Computed values

Calculations on ordered Sn₀.₂₅Ge₀.₇₅S₁.₅Se₀.₅ in R3̄m with PET-OMAD-S (machine-learned potential) yield an isotropic shear modulus μ (Hill approximation) of 31.48 GPa, a Hill Young's modulus EH of 77.63 GPa, a stiffness matrix element C11 of 97.73 GPa, a stiffness matrix element C12 of 26.76 GPa, a stiffness matrix element C13 of 21.64 GPa and a stiffness matrix element C33 of 100.8 GPa.

Calculations on MnReS4 in P-1 with MACE-MPA-0+D3(BJ) (machine-learned potential) yield an isotropic shear modulus μ (Hill approximation) of 27.51 GPa, a Hill Young's modulus EH of 71.19 GPa and a νH of 0.294.

With DFT (PBEsol), we obtain for Cu₂CdSnO₄ in C2/m an isotropic shear modulus μ (Hill approximation) of 32.48 GPa, a Hill Young's modulus EH of 89.38 GPa and a νH of 0.376.

With GFN1-xTB (tight binding), we obtain for Cu₃AgI₄ in P4̄3m an isotropic shear modulus μ (Hill approximation) of 14.60 GPa, a Hill Young's modulus EH of 39.94 GPa, an ω_max(Γ) of the simulation cell of 179.5 cm^-1 and a mixing enthalpy with respect to F4̄3m CuI and F4̄3m AgI of -3.995 meV per atom.

With PET-MAD-S 1.6 (machine-learned potential), we obtain for ordered Hf₂.₅Zr₀.₅N₂ in Pm an isotropic shear modulus μ (Hill approximation) of 115.5 GPa, a Hill Young's modulus EH of 286.0 GPa, an ω_max(Γ) of the simulation cell of 528.1 cm^-1, a mixing enthalpy with respect to R3̄m Hf₃N₂ and R3̄m Zr₃N₂ of 0.703 meV per atom, a νH of 0.238 and a longitudinal wave speed cL in a polycrystal of 5.211 km/s.

Calculations on FeCo3 in Fm-3m with MEAM (force field) yield an isotropic shear modulus μ (Hill approximation) of 76.81 GPa, a Hill Young's modulus EH of 205.8 GPa, a mixing enthalpy (reference states: Fe and Co, both in space group Im3̄m) of -77.47 meV per atom and a νH of 0.340.

Calculations on antifluorite Mg2Ge in Fm-3m with PET-OMat-S (machine-learned potential) yield an isotropic shear modulus μ (Hill approximation) of 37.05 GPa, a Hill Young's modulus EH of 89.47 GPa, a stiffness matrix element C11 of 103.9 GPa, a stiffness matrix element C12 of 24.51 GPa, a stiffness matrix element C44 of 35.39 GPa and a νH of 0.207. In experiments on it, the shear modulus is 46.8 GPa (Voigt average from measured stiffnesses), the C11 is 118 GPa (single crystal, 298 K, adiabatic), the C12 is 23 GPa (single crystal, 298 K, adiabatic) and the C44 is 46.5 GPa.

With PET-OMat-S (machine-learned potential), we obtain for RuNiGeSi in P21 an isotropic shear modulus μ (Hill approximation) of 70.79 GPa and a Hill Young's modulus EH of 186.7 GPa.